First-principles data

ωB97X-D3(BJ) gives the reactant complex of the gas-phase reaction HN(CH3)2 + cyclo[NHSiH2NHSiH2] → CH3N(CH3)SiH2NHSiH2NH2 (singlet; second reactant: a molecular model of a silazane ring of two Si; surface modeled: silicon nitride) a Si-N distance (bond that the reaction forms) of 2.28 Å and a Si-N Mayer bond order (bond that the reaction forms) of 0.31.